Computed values

ZnAu2Mn (1 1 0) (Fm-3m), 4.4 Å thick by DFT-r2SCAN -> density of electronic states g(E) within roughly 0.2 eV on either side of the Fermi level 0.443 states/eV per atom, largest atomic spin magnetic moment 4.457 μ_B
AlIn4Ti5 (1 1 0) (P4/mmm), 8.3 Å thick by DFT-HSE06 -> density of electronic states g(E) within roughly 0.2 eV on either side of the Fermi level 0.742 states/eV per atom
TiHf2Te6 (R-3), 2D sheet, 1L by rMS-RPBEl (remark: doubtful: the k-mesh, or the interpolation on it, may be too coarse) -> density of electronic states g(E) within roughly 0.2 eV on either side of the Fermi level 0.381 states/eV per atom
AgW6 (0 0 1) (C2/m), 10.5 Å thick by DFT-HSE06 -> density of electronic states g(E) within roughly 0.2 eV on either side of the Fermi level 0.627 states/eV per atom
MgRuO4 (P2/c), (001) surface, 10.1 Å film by DFT-PBEsol -> density of electronic states g(E) within roughly 0.2 eV on either side of the Fermi level 0.682 states/eV per atom
Ga2Ag2Mg2Ba (10-11) (R-3m), 3.9 Å thick by DFT-PBEsol -> density of electronic states g(E) within roughly 0.2 eV on either side of the Fermi level 0.603 states/eV per atom
1T-NbTe2 (P-3m1), sheet, 1 layer by DFT-r2SCAN -> density of electronic states g(E) within roughly 0.2 eV on either side of the Fermi level 0.718 states/eV per atom
ScGdGe (1 0 0) (I4/mmm), 4.2 Å thick by DFT-HSE06 (remark: doubtful) -> density of electronic states g(E) within roughly 0.2 eV on either side of the Fermi level 0.437 states/eV per atom, spin polarisation in the vicinity of the Fermi level 98.74 %
Sc5SiTe4 (1 0 0) (I4/m), 18.2 Å thick by DFT-r2SCAN -> density of electronic states g(E) within roughly 0.2 eV on either side of the Fermi level 0.522 states/eV per atom
ZnRh2Y3Mg3 (P-62m) by DFT-PBEsol -> density of electronic states g(E) within roughly 0.2 eV on either side of the Fermi level 0.613 states/eV per atom, Hill shear modulus 29.75 GPa, aggregate Young's modulus Y (VRH) 79.04 GPa, single-crystal elastic constant C11 109.8 GPa, single-crystal elastic constant C12 54.64 GPa, single-crystal elastic constant C13 65.43 GPa
Ir3Ge (1 0 1) (I4/mcm), 8.8 Å thick by TM -> density of electronic states g(E) within roughly 0.2 eV on either side of the Fermi level 0.817 states/eV per atom
Au6Sr2Ba (10-10) (P6/mmm), 21.4 Å thick by DFT-r2SCAN (remark: doubtful) -> density of electronic states g(E) within roughly 0.2 eV on either side of the Fermi level 0.272 states/eV per atom
Nb2TiGe6 (0 0 1) (C222), 13.5 Å thick by DFT-HSE06 -> density of electronic states g(E) within roughly 0.2 eV on either side of the Fermi level 0.538 states/eV per atom
Ta2PtPd4 (C2/m), (001) surface, 12.6 Å film by TM -> density of electronic states g(E) within roughly 0.2 eV on either side of the Fermi level 0.513 states/eV per atom
Ga2Ag3Sr (1 1 0) (C2/m), 8.2 Å thick by mTASK -> density of electronic states g(E) within roughly 0.2 eV on either side of the Fermi level 0.469 states/eV per atom
La2PAs (11-20) (R-3m), 6.4 Å thick by DFT-r2SCAN -> density of electronic states g(E) within roughly 0.2 eV on either side of the Fermi level 0.499 states/eV per atom